Calculated properties

formula & symmetry & case & method & remark & result \\
\hline
cotunnite hafnium oxide & - & Fe-for-Hf substitution, 1 in 8 & DFT (r2SCAN) & - & total spin moment per cell 4 μ_B; maximum site-projected spin moment 3.039 μ_B \\
ordered In0.25Ga0.75P & Amm2 & N-for-P substitution (next to 4 Ga), 1 in 16 & DFT (r2SCAN) & - & lattice parameter along the a axis 3.890 Å; b lattice parameter 7.806 Å; lattice constant c 11.02 Å; ⟨d⟩ from the doped site to its 4 NNs 2.098 Å; per-atom volume change ΔV/V_0 -3.129 % \\
Ni6In2SnSb & P-6m2 & - & DFT (LDA) & - & density of states N(E) averaged over approximately E_F ± 0.4 eV 0.655 states/eV per atom \\
TiIrSi & P31m & neutral Ti on the Ir site, 27-atom cell, from the pure elements & DFT (r2SCAN) & - & ΔE_f 1.12 eV \\
Ni3ZnC & Pm-3m & - & DFT (LDA) & - & density of states N(E) averaged over approximately E_F ± 0.4 eV 0.710 states/eV per atom \\
wurtzite-derived beryllium silicon nitride & - & vanadium-for-Si substitution, 1 in 8 & DFT (PBEsol) & - & total spin moment per cell 1 μ_B; maximum site-projected spin moment 0.755 μ_B \\
BaOsF6 (11-20) surface & R-3 & 7.5 Å film & r2SCAN+D3(BJ)-ATM & doubtful: it includes the strain energy of another functional's geometry & surface energy γ 0.32 J/m^2 \\
Bi2Pd & Pa-3 & neutral Bi vacancy defect, 24-atom cell, Bi-rich & hybrid DFT (HSE06) & doubtful: it includes the strain energy of another functional's geometry & ΔE_f 1.60 eV \\